At the r2SCAN+rVV10 level, the etch step (*Si)2(*SiCl)SiCl + HCl(g) → (*Si)2SiCl2 + *SiHCl (HCl breaking the Si-Si dimer bond; biaxially strained by -2%) on Si(100)-(2×1):Cl with one Cl per dimer atom (1.14 nm² supercell) shows a Si-Cl distance at the transition state (a bond that the reaction forms) of 3.12 Å, a Si-H distance at the transition state (a bond that the reaction forms) of 1.73 Å, a chlorine–hydrogen separation in the transition state for the bond that breaks of 1.84 Å, a TS bond distance of the Si–Si bond cleaved in the reaction of 2.91 Å and a transition-state imaginary frequency ν‡ (lower limit) of 662 cm-1. At the r2SCAN+rVV10 level, the etch step (*O)3SiF + HCl(g) → (*O)2SiClF + *OH (HCl breaking the Si-O back bond) on amorphous SiO<sub>2</sub> with a free OH density of 1.4 nm⁻² (Si site with initial bond lengths Si-F 1.58 Å and Si-O 1.63, 1.63, 1.65 Å, breaking the 1.65 Å bond, 1.45 nm² cell) (remark: one patch of a glass that a learned potential made; one site of one small amorphous model; other bonds change too; the surface is metastable, as it has a lower form) shows a Si-Cl distance at the transition state (a bond that the reaction forms) of 2.59 Å, a O-H distance at the transition state (a bond that the reaction forms) of 1.06 Å, a chlorine–hydrogen separation in the transition state for the bond that breaks of 1.73 Å and a silicon–oxygen separation in the transition state for the bond that breaks of 1.92 Å.